Simulation summary

elementary step Ir(CH2CHCHCH2)* + O* → Ir(CH2CHCHCH)* + OH* on Ir(100) by RPBE//rev-vdW-DF2 (remark: this method puts whole depositions too far uphill) → surface reaction energy ΔE, each adsorbate in its own cell -0.05 eV
amorphous Si3N4 with 4.3 F and 4.3 NH per nm², etch step (*N)SiF3 + Cl(g) → *N• + SiClF3(g) (Cl• breaking the last Si-N back bond, from the Si side; once the site has reacted with 2 HF), one Si at the site coordinated before the step to F at 1.57, 1.58 and 1.58 Å and N at 1.67 Å, 1.16 nm² simulation cell by r2SCAN+rVV10 (remark: not checked against measurements; its edge-sharing tetrahedra may be unusually reactive; one patch of a glass that a learned potential made; one site of one small amorphous model; the product is barely a minimum; the surface is metastable, as it has a lower form; without the halogen atom's spin-orbit coupling) → ΔE_rxn (separated reactants → adsorbed products, before desorption) -0.14 eV